{"formula": "ScTiFe₄Si₄", "sg": "No. 26", "xc": "r²SCAN", "largest atomic magnetic moment [Bohr magnetons]": 2.15, "magnetisation μ_0M [T]": 0.00, "absolute spin polarisation at the Fermi level [%]": 0.0, "energy change from FM to the most stable non-FM ordering [meV per magnetic atom]": -71}
{"formula": "K3BiO4", "sg": "P2/c", "xc": "GGA-PBE", "calculated minimum direct energy gap [eV]": 1.04}
{"formula": "CeCoGa", "sg": "No. 189", "xc": "GGA-PBE", "mass density [g cm⁻³]": 8.32, "energy relative to competing phases [meV/atom]": 66, "cohesion energy [eV/atom]": 4.50, "electronic DOS g(E_F) [per eV per atom]": 1.19}
{"formula": "KCu₃O₄", "sg": "No. 65", "xc": "r²SCAN", "net spin moment [Bohr magnetons per atom]": 0.00}
{"formula": "BaMgHgSb2", "sg": "P3m1", "xc": "GGA-PBE", "mean atomic volume [Å³ per atom]": 33.1}
{"formula": "K₃AsS₄", "sg": "No. 62", "xc": "DD-r²SCANH with spin-orbit coupling", "difference between the lowest direct and fundamental band gaps (E_dir − E_g) in DD-r2SCANH [eV]": 0.00}
{"formula": "RaBaFe₄O₈", "sg": "No. 81", "xc": "r²SCAN+U", "largest atomic magnetic moment [Bohr magnetons]": 3.70, "magnetisation μ_0M [T]": 0.00, "energy change from FM to the most stable non-FM ordering [meV per magnetic atom]": -312}
{"formula": "La₂Ni₂O₅", "sg": "No. 15", "xc": "r²SCAN", "mass density [g cm⁻³]": 6.96, "energy relative to competing phases [meV/atom]": 31, "cohesion energy [eV/atom]": 6.01}
{"formula": "SmZnPO", "sg": "No. 166", "xc": "r²SCAN", "formation enthalpy [eV/atom]": -2.07}
{"formula": "SrNi₃O₆", "sg": "No. 167", "xc": "r²SCAN+U", "net spin moment [Bohr magnetons per atom]": 0.00}
{"formula": "Cu₂HgHfTe₄", "sg": "No. 28", "xc": "HSEsol", "formation enthalpy [eV/atom]": -0.50}
{"formula": "CdMnOF₂", "sg": "No. 9", "xc": "r²SCAN+U", "largest atomic magnetic moment [Bohr magnetons]": 4.11, "magnetisation μ_0M [T]": 0.00, "energy change from FM to the most stable non-FM ordering [meV per magnetic atom]": -26}